CoPS (space group No. 61), element: P
functional: r2SCAN, with a core hole
average P 2p3/2 binding energy (core-hole method): 128.54 eV
largest P 2p3/2 core-level shift between any two sites: 0.00 eV